Computed values

A-type La$_{2}$O$_{3}$, $\mathrm{Si_{La}}$, charge +1, nearly C3v symmetry, local vibrational mode: the 2nd highest of 3, mostly of atoms other than the defect's Si by DFT (r2SCAN) => squared amplitude of the normalised mass-weighted eigenvector on one O atom at a distance of 1.68 Å from the defect Si 0.48, highest single-atom kinetic energy fraction of the mode among 3 O neighbors at 1.65 Å from the defect Si atom 0.15, proportion of the vibrational mode's kinetic energy carried by an O neighbour 1.65 Å away from the Si of the defect (2nd greatest share of 3 such neighbours) 0.15, mode kinetic energy fraction on O at 1.65 Å from the defect Si atom (3rd highest value among 3 such neighbors) 0.15, mode kinetic energy fraction on the defect Si 0.06
layered hexagonal (held flat) Al0.75Sc0.25N with Zr on 6.25% of the cation sites and compensating vacancies on 2.08% of the cation sites, clamped to the wurtzite phase's (0001) plane at -2% biaxial strain, one quasi-random Al32Sc12Zr3N48 cell by r2SCAN+rVV10 => cell volume normalized per cation site 20.64 Å3, c/a ratio 1.441, (σ$_{xx}$ + σ$_{yy}$)/2 with z along the plane normal, tensile positive -32.5 GPa
a Ge vacancy near the interface of SiO2 on Si0.75Ge0.25(110) strained to Si, 2.8 Å into the Si0.75Ge0.25 from interface 1, at a site bonded to 4 Si by hybrid DFT (HSE06) (remark: one site in one model; one charge is only metastable; the defect moves or rebonds away from this site; includes a wider rearrangement of the stack; not converged with the cell's size; this method missed its lab check) => (+2/0) charge transition level above the VBM of Si$_{0.75}$Ge$_{0.25}$ -0.31 eV, (+2/0) charge transition level below the CBM of Si$_{0.75}$Ge$_{0.25}$ 1.21 eV, Fermi level above the amorphous SiO$_{2}$ VBM at which charge states +2 and 0 have equal formation energy 3.50 eV, (+2/0) charge transition level below the CBM of amorphous SiO$_{2}$ 3.97 eV
Co(iPr-amd)2 adsorbed on Si-terminated CoSi2(111) precovered with 6.1 Co per nm², 1.49 nm² cell, iPr-amd: N,N'-diisopropylacetamidinate by optB88-vdW//rev-vdW-DF2 (remark: the same calculation in rev-vdW-DF2 missed its lab check on clean surfaces; the program warned about an electronic state; it binds differently on the clean surface) => shift in adsorption energy vs. the clean surface (positive if weaker) -1.21 eV
otherwise H-terminated Si(001)-2×1, band of the antisymmetric deformation of GeH3 bonded to Ge (mixed with the antisymmetric deformation of GeH3 bonded to Si; 2 modes per cell) at the reacting site after the step Ge2H6(g) → GeH3* + GeH3* (at the two atoms of one dimer (bare Si and bare Ge)), cell area 2.4 nm² by rev-vdW-DF2 (remark: not checked against measurements; the product may have lower forms) => IR intensity per cell with the field normal to the surface 2.0 km/mol
Ni (Fm$\bar{3}$m), freestanding (111) thin film (t = 0.8 nm), 4-layer slab by RPBE on rescaled PBEsol geometries (remark: not checked against measurements) => energy per atom relative to the bulk crystal at 0 K 0.286 eV per atom, energy relative to bulk, normalised to the nominal surface area (T = 0 K) 1.68 J m-2
rhombohedral Sb2Te3 (R-3m), Ba on Sb's site by DD-RSH-CAM => d$_{min}$(Ba–Te), q = -1 3.32 angstrom, distance of the Ba atom from the lattice site, charge -1 0.14 angstrom
aqueous wet-etch step in which water breaks the Si-Br bond of the post-halogen-etch silicon model cluster Si(SiH$_{3}$)$_{3}$-Br, associative reaction in pure water with 4 more waters included explicitly by ωB97M-V/SMD//B3LYP-D4 (remark: this method missed its lab check; no saddle was found, so a constrained structure stands in for it) => Gibbs free energy of the first transition state (Si-O bond formation) relative to the separated reactants at 25 °C 32.3 kJ mol⁻¹
initial complex formed between PtF$_{6}$ and HI in the gas phase before protolytic cleavage to PtF$_{5}$I and HF, triplet electronic state by ωB97X-D3(BJ) => H-F bond distance (bond that forms during the reaction) 2.60 angstrom, Mayer bond order of the H–F bond formed in the reaction 0.00
Si$_{0.5}$Ge$_{0.5}$(100)-(2×1) slab whose dimer atoms each carry one H, Cl atom (in AlCl2; bonded to Al; one of 2 alike) of the adsorbed product of the step Si-H* + AlCl3 → Si-AlCl2* + HCl, surface coverage 0.82 nm⁻² by r2SCAN ΔSCF on r2SCAN+rVV10 geometries (remark: its lab check passed, but had no case like this; one random arrangement of the alloy; the product may have lower forms) => Cl 2p3/2 binding energy (referenced to the vacuum level of the adsorbate-free surface, calibrated to one measured line) 204.20 eV
amorphous ZrO$_{2}$/amorphous Al$_{2}$O$_{3}$ heterostructure, Al atom (bonded to 4 O at 1.71 to 1.72 Å; 2.2 Å from the defect's centre; 1.5 Å into the amorphous Al2O3 from the interface) at an O vacancy (charge +2; 2.0 Å into the amorphous Al2O3 from the interface) in a stack by HSE06 ΔSCF (remark: atoms' shifts narrowly missed their lab check; one small model of the interface; includes a wider rearrangement of the stack; the frozen core made Al's shifts 12% off in test molecules) => Al 2p binding energy shift relative to the average inside the defect-free amorphous Al$_{2}$O$_{3}$ -0.18 eV
zinc-blende InP (F-43m), Sn on In's site next to interstitial H, charge 0, C3v symmetry by HSE06 at r2SCAN's lattice => bond length r(H–P) at the defect centre (64-site cell, one-point Brillouin-zone sampling) 1.441 angstrom